At the r2SCAN+D3(BJ)-ATM level, delta-GaSe (+1.2% (0001) biaxial strain) (remark: doubtful) shows a relative permittivity ε_r (electronic contribution, averaged over directions) of 6.787 and a static refractive index n(0) averaged over directions of 2.605. Experiment gives unstrained GaSe (phase not stated) an electronic permittivity of 7.443 (high frequency) and a refractive index of 3 (at 514 nm, coarsely rounded value).
At the PBEsol level, SrPbCl4 (space group #166) shows a relative permittivity ε_r (electronic contribution, averaged over directions) of 3.751, a static refractive index n(0) averaged over directions of 1.937 and an optical birefringence (extraordinary minus ordinary) of -0.015.
At the PBEsol level, SrHfO3 (space group #38) shows a relative permittivity ε_r (electronic contribution, averaged over directions) of 4.420 and a static refractive index n(0) averaged over directions of 2.102.
According to PBE, sphalerite ZnTe (-1% (001) biaxial strain) (remark: doubtful) has a relative permittivity ε_r (electronic contribution, averaged over directions) of 9.027 and a static refractive index n(0) averaged over directions of 3.004. Measurements on unstrained ZnTe (F-43m) find an electronic permittivity of 7.28 (300 K). Measurements on unstrained ZnTe (cubic, F-43m) find a refractive index of 2.99 (at 633 nm).
According to PBEsol, TiSi5C6 (space group #156) (remark: doubtful) has a relative permittivity ε_r (electronic contribution, averaged over directions) of 9.377 and a static refractive index n(0) averaged over directions of 3.062.
According to r²SCAN, BiAlS3 (space group #161) has a relative permittivity ε_r (electronic contribution, averaged over directions) of 9.253.
At the PBE level, TlPbI3 (space group #63) shows a relative permittivity ε_r (electronic contribution, averaged over directions) of 6.191 and a static refractive index n(0) averaged over directions of 2.488.
According to revPBE+D3(BJ), BN (space group #216) has a relative permittivity ε_r (electronic contribution, averaged over directions) of 4.622. Experiment gives BN (F-43m) an electronic permittivity of 4.5 (zincblende).